Computed values

Task: estimate the r2SCAN on HSE06 geometries result for a substitutional magnesium impurity at the aluminum site adjacent to a substitutional magnesium impurity at the aluminum site in α-Al₂O₃ (charge 0, spin 1, about Ci symmetry, nucleus: O with 4 Al at 1.85 to 2.00 Å, 2.62 Å from the atom with the most spin, mean of 2 alike) (remark: in a test radical the isotropic part was over 25% off the all-electron value).
Answer: isotropic ¹⁷O hyperfine coupling a -1.27 MHz and axial ¹⁷O hyperfine coupling b (A∥ = a + 2b) -2.87 MHz

Task: estimate the r2SCAN on HSE06 geometries result for a substitutional nitrogen impurity at the oxygen site adjacent to a substitutional zirconium impurity at the hafnium site in m-HfO₂ (charge +2, spin 1/2, on the O site with 3 Hf at a mean 2.08 Å, about C1 symmetry, nucleus: O with 1 N at 1.38 Å, 2 Hf at 2.26 to 2.28 Å and 1 Zr at 2.28 Å, 1.38 Å from the atom with the most spin) (remark: in a test radical the isotropic part was over 25% off the all-electron value).
Answer: isotropic ¹⁷O hyperfine coupling a -24.2 MHz and axial ¹⁷O hyperfine coupling b (A∥ = a + 2b) -21.5 MHz